Calculated properties

With HSE06, we obtain for SrHI3O9 [P21/c, monoclinic] an energy of formation of -0.78 eV per atom.

Calculations on Gd2CuO4 [I4/mmm] with HSE06+D3 yield a spin moment of Gd of 6.85 μB and a spin moment of Cu of 0.65 μB.